Computed values

Task: estimate the r²SCAN result for Mg3NbPt12 (P4/mmm).
Answer: Nb 4d PDOS per atom integrated over occupied states 4.1, centroid of the occupied Nb 4d PDOS (EF = 0) -3.88 eV, Pt 5d PDOS per atom integrated over occupied states 9.0 and centroid of the occupied Pt 5d PDOS (EF = 0) -3.46 eV

Q: What does r2SCAN+rVV10 give for C13H15NO4 (P-1)?
A: The N 2p PDOS per atom integrated over occupied states is 3.2 and the centre of gravity of the occupied N 2p states with respect to the top of the valence band is -3.59 eV.

Task: estimate the r²SCAN result for cubic Y₁₂Pd₆In (Im3̄, #204).
Answer: In 5p PDOS per atom integrated over occupied states 2.8 and centroid of the occupied In 5p PDOS (EF = 0) -1.49 eV

Q: What does r²SCAN give for CaCu2Al2 (I4/mmm)?
A: The Cu 3d PDOS per atom integrated over occupied states is 9.8, the centroid of the occupied Cu 3d PDOS (EF = 0) is -3.41 eV, the Al 3p PDOS per atom integrated over occupied states is 2.6 and the centroid of the occupied Al 3p PDOS (EF = 0) is -2.99 eV.

Task: estimate the r²SCAN result for tetragonal ScPdAgAu (I4̄m2, #119).
Answer: Au 5d PDOS per atom integrated over occupied states 9.6 and centroid of the occupied Au 5d PDOS (EF = 0) -5.15 eV

Q: What does r²SCAN give for trigonal Ba₃CeHf₂O₉ (P3̄m1, #164)?
A: The Ba 5p PDOS per atom integrated over occupied states is 5.9, the centre of gravity of the occupied Ba 5p states with respect to the top of the valence band is -10.88 eV, the Ce 5d PDOS per atom integrated over occupied states is 1.6, the centre of gravity of the occupied Ce 5d states with respect to the top of the valence band is -2.44 eV, the Ce 4f PDOS per atom integrated over occupied states is 0.9 and the centre of gravity of the occupied Ce 4f states with respect to the top of the valence band is -1.10 eV.

Task: estimate the r2SCAN+rVV10 result for triclinic La₆PtBr₁₀ (P1̄, #2).
Answer: La 5d PDOS per atom integrated over occupied states 1.8, centre of gravity of the occupied La 5d states with respect to the top of the valence band -3.23 eV, La 4f PDOS per atom integrated over occupied states 0.2, centre of gravity of the occupied La 4f states with respect to the top of the valence band -3.16 eV, Pt 5d PDOS per atom integrated over occupied states 8.5 and centre of gravity of the occupied Pt 5d states with respect to the top of the valence band -3.82 eV

Task: estimate the r²SCAN result for MgAg7In2Sn2 (I4/mmm).
Answer: Ag 4d PDOS per atom integrated over occupied states 9.8, centroid of the occupied Ag 4d PDOS (EF = 0) -5.06 eV, In 5s PDOS per atom integrated over occupied states 1.4, centroid of the occupied In 5s PDOS (EF = 0) -5.40 eV, In 5p PDOS per atom integrated over occupied states 2.2 and centroid of the occupied In 5p PDOS (EF = 0) -3.40 eV

Q: What does r2SCAN+rVV10 give for monoclinic CsSrNbSe₄ (P2₁/m, #11)?
A: The Cs 5p PDOS per atom integrated over occupied states is 6.0, the centre of gravity of the occupied Cs 5p states with respect to the top of the valence band is -7.64 eV, the Nb 4d PDOS per atom integrated over occupied states is 4.0, the Se 4p PDOS per atom integrated over occupied states is 4.8 and the centre of gravity of the occupied Se 4p states with respect to the top of the valence band is -1.60 eV.

Q: What does r²SCAN give for orthorhombic TmCoGe (Pnma, #62)?
A: The Ge 4p PDOS per atom integrated over occupied states is 3.2 and the centroid of the occupied Ge 4p PDOS (EF = 0) is -3.12 eV.

Task: estimate the r²SCAN result for orthorhombic La₅CoIn₂ (Pbam, #55).
Answer: In 5s PDOS per atom integrated over occupied states 1.2, centroid of the occupied In 5s PDOS (EF = 0) -5.17 eV, In 5p PDOS per atom integrated over occupied states 2.2 and centroid of the occupied In 5p PDOS (EF = 0) -1.05 eV

Task: estimate the r²SCAN result for La3FeSiS7 (P63).
Answer: La 5d PDOS per atom integrated over occupied states 1.7, La 4f PDOS per atom integrated over occupied states 0.2, centre of gravity of the occupied La 4f states with respect to the top of the valence band -2.92 eV, Fe 3d PDOS per atom integrated over occupied states 6.7, centre of gravity of the occupied Fe 3d states with respect to the top of the valence band -2.06 eV and Si 3p PDOS per atom integrated over occupied states 2.1

Q: What does r²SCAN give for FePd3 (P63/mmc)?
A: The Fe 3d PDOS per atom integrated over occupied states is 6.3, the centroid of the occupied Fe 3d PDOS (EF = 0) is -3.97 eV, the Pd 4d PDOS per atom integrated over occupied states is 9.4 and the centroid of the occupied Pd 4d PDOS (EF = 0) is -2.89 eV.

Task: estimate the r²SCAN result for tetragonal Cu₄AgZn₅ (P4/mmm, #123).
Answer: Cu 3d PDOS per atom integrated over occupied states 9.8, centroid of the occupied Cu 3d PDOS (EF = 0) -3.42 eV, Ag 4d PDOS per atom integrated over occupied states 9.9, centroid of the occupied Ag 4d PDOS (EF = 0) -5.38 eV, Zn 3d PDOS per atom integrated over occupied states 10 and centroid of the occupied Zn 3d PDOS (EF = 0) -7.76 eV

Task: estimate the r²SCAN result for tetragonal YV₂Si₂ (I4/mmm, #139).
Answer: Y 4d PDOS per atom integrated over occupied states 2.2, centroid of the occupied Y 4d PDOS (EF = 0) -2.67 eV, V 3d PDOS per atom integrated over occupied states 4.0, centroid of the occupied V 3d PDOS (EF = 0) -1.55 eV, Si 3p PDOS per atom integrated over occupied states 3.1 and centroid of the occupied Si 3p PDOS (EF = 0) -3.07 eV

Task: estimate the r²SCAN result for Ag3Ga(PO4)2 (C2/m).
Answer: Ag 4d PDOS per atom integrated over occupied states 9.9, centre of gravity of the occupied Ag 4d states with respect to the top of the valence band -1.86 eV, Ga 4s PDOS per atom integrated over occupied states 0.5, centre of gravity of the occupied Ga 4s states with respect to the top of the valence band -8.47 eV, Ga 4p PDOS per atom integrated over occupied states 0.8 and centre of gravity of the occupied Ga 4p states with respect to the top of the valence band -6.31 eV

Task: estimate the r2SCAN+U result for Fe(PO4)F (C2/c).
Answer: Fe 3d PDOS per atom integrated over occupied states 5.5, centroid of the occupied Fe 3d PDOS (EF = 0) -5.67 eV, P 3p PDOS per atom integrated over occupied states 1.0, centroid of the occupied P 3p PDOS (EF = 0) -4.80 eV, O 2p PDOS per atom integrated over occupied states 4.9 and centroid of the occupied O 2p PDOS (EF = 0) -2.76 eV

Q: What does r²SCAN give for orthorhombic ScRh₃O₆ (Cmmm, #65)?
A: The Sc 3d PDOS per atom integrated over occupied states is 1.1, the centroid of the occupied Sc 3d PDOS (EF = 0) is -4.24 eV, the Rh 4d PDOS per atom integrated over occupied states is 7.3, the centroid of the occupied Rh 4d PDOS (EF = 0) is -2.37 eV, the O 2p PDOS per atom integrated over occupied states is 4.9 and the centroid of the occupied O 2p PDOS (EF = 0) is -4.44 eV.

Q: What does r²SCAN give for orthorhombic Pd₂SnSb (Pmma, #51)?
A: The Pd 4d PDOS per atom integrated over occupied states is 9.3, the centroid of the occupied Pd 4d PDOS (EF = 0) is -3.59 eV, the Sn 5s PDOS per atom integrated over occupied states is 1.5, the centroid of the occupied Sn 5s PDOS (EF = 0) is -7.48 eV, the Sn 5p PDOS per atom integrated over occupied states is 2.5 and the centroid of the occupied Sn 5p PDOS (EF = 0) is -3.24 eV.

Task: estimate the r²SCAN result for tetragonal BaCrRuP₂ (I4̄m2, #119).
Answer: Ba 5p PDOS per atom integrated over occupied states 6.0, centroid of the occupied Ba 5p PDOS (EF = 0) -13.96 eV, Cr 3d PDOS per atom integrated over occupied states 5.2, centroid of the occupied Cr 3d PDOS (EF = 0) -2.30 eV, Ru 4d PDOS per atom integrated over occupied states 7.5 and centroid of the occupied Ru 4d PDOS (EF = 0) -2.92 eV

Task: estimate the r²SCAN result for monoclinic Ag₂ZnGa₃ (C2/m, #12).
Answer: Ag 4d PDOS per atom integrated over occupied states 9.8, centroid of the occupied Ag 4d PDOS (EF = 0) -5.39 eV, Zn 3d PDOS per atom integrated over occupied states 10, centroid of the occupied Zn 3d PDOS (EF = 0) -7.76 eV, Ga 4s PDOS per atom integrated over occupied states 1.3 and centroid of the occupied Ga 4s PDOS (EF = 0) -6.00 eV

Task: estimate the r²SCAN result for tetragonal LaMg₂Pd₂ (I4/mmm, #139).
Answer: La 5d PDOS per atom integrated over occupied states 2.1, centroid of the occupied La 5d PDOS (EF = 0) -2.24 eV, La 4f PDOS per atom integrated over occupied states 0.2, centroid of the occupied La 4f PDOS (EF = 0) -2.07 eV, Pd 4d PDOS per atom integrated over occupied states 9.5 and centroid of the occupied Pd 4d PDOS (EF = 0) -3.26 eV

Q: What does r²SCAN give for tetragonal BaAuGa₂Sn (I4mm, #107)?
A: The Ba 5p PDOS per atom integrated over occupied states is 5.9, the centroid of the occupied Ba 5p PDOS (EF = 0) is -13.67 eV, the Au 5d PDOS per atom integrated over occupied states is 9.6, the centroid of the occupied Au 5d PDOS (EF = 0) is -4.95 eV, the Ga 4s PDOS per atom integrated over occupied states is 1.4 and the centroid of the occupied Ga 4s PDOS (EF = 0) is -5.80 eV.

Task: estimate the r2SCAN+rVV10 result for C15H17N3O3 (P-1).
Answer: C 2p PDOS per atom integrated over occupied states 2.7, centre of gravity of the occupied C 2p states with respect to the top of the valence band -4.91 eV, H 1s PDOS per atom integrated over occupied states 0.7, centre of gravity of the occupied H 1s states with respect to the top of the valence band -5.24 eV, O 2p PDOS per atom integrated over occupied states 4.3 and centre of gravity of the occupied O 2p states with respect to the top of the valence band -3.97 eV

Task: estimate the r²SCAN result for HfZr2NiRu2Al3 (Amm2).
Answer: Hf 5d PDOS per atom integrated over occupied states 3.0, centroid of the occupied Hf 5d PDOS (EF = 0) -2.50 eV, Zr 4d PDOS per atom integrated over occupied states 3.0, centroid of the occupied Zr 4d PDOS (EF = 0) -2.36 eV, Ni 3d PDOS per atom integrated over occupied states 8.9 and centroid of the occupied Ni 3d PDOS (EF = 0) -2.26 eV

Q: What does r2SCAN+rVV10 give for triclinic C₆H₆LaNO₈S (P1̄, #2)?
A: The La 4f PDOS per atom integrated over occupied states is 0.2, the centre of gravity of the occupied La 4f states with respect to the top of the valence band is -2.60 eV, the C 2p PDOS per atom integrated over occupied states is 2.7, the centre of gravity of the occupied C 2p states with respect to the top of the valence band is -5.09 eV, the O 2p PDOS per atom integrated over occupied states is 4.8 and the centre of gravity of the occupied O 2p states with respect to the top of the valence band is -3.07 eV.

Q: What does r²SCAN give for BaLa2Ag2Sn2 (R-3m)?
A: The Ba 5p PDOS per atom integrated over occupied states is 6.0, the centroid of the occupied Ba 5p PDOS (EF = 0) is -14.47 eV, the La 5d PDOS per atom integrated over occupied states is 2.4, the centroid of the occupied La 5d PDOS (EF = 0) is -2.44 eV, the La 4f PDOS per atom integrated over occupied states is 0.2 and the centroid of the occupied La 4f PDOS (EF = 0) is -1.82 eV.

Task: estimate the r2SCAN+rVV10 result for orthorhombic TeSe (P2₁2₁2₁, #19).
Answer: Te 5s PDOS per atom integrated over occupied states 1.9, centre of gravity of the occupied Te 5s states with respect to the top of the valence band -11.15 eV, Te 5p PDOS per atom integrated over occupied states 3.8, centre of gravity of the occupied Te 5p states with respect to the top of the valence band -2.98 eV, Se 4p PDOS per atom integrated over occupied states 4.3 and centre of gravity of the occupied Se 4p states with respect to the top of the valence band -2.94 eV

Q: What does r2SCAN+rVV10 give for triclinic C₈H₇NdO₉ (P1̄, #2)?
A: The Nd 5d PDOS per atom integrated over occupied states is 1.1, the centre of gravity of the occupied Nd 5d states with respect to the top of the valence band is -3.97 eV, the H 1s PDOS per atom integrated over occupied states is 0.5, the centre of gravity of the occupied H 1s states with respect to the top of the valence band is -5.49 eV, the C 2p PDOS per atom integrated over occupied states is 2.2 and the centre of gravity of the occupied C 2p states with respect to the top of the valence band is -4.82 eV.

Task: estimate the r²SCAN result for monoclinic RbPuP₂S₇ (P2₁/c, #14).
Answer: S 3p PDOS per atom integrated over occupied states 4.5 and centre of gravity of the occupied S 3p states with respect to the top of the valence band -3.07 eV

Task: estimate the r²SCAN result for orthorhombic ThZr₂Sn (Cmcm, #63).
Answer: Sn 5s PDOS per atom integrated over occupied states 1.3, centroid of the occupied Sn 5s PDOS (EF = 0) -7.40 eV, Sn 5p PDOS per atom integrated over occupied states 3.0 and centroid of the occupied Sn 5p PDOS (EF = 0) -2.07 eV

Q: What does r²SCAN give for orthorhombic MgHf₆Rh₅ (Immm, #71)?
A: The Hf 5d PDOS per atom integrated over occupied states is 3.0, the centroid of the occupied Hf 5d PDOS (EF = 0) is -2.80 eV, the Rh 4d PDOS per atom integrated over occupied states is 8.3 and the centroid of the occupied Rh 4d PDOS (EF = 0) is -3.26 eV.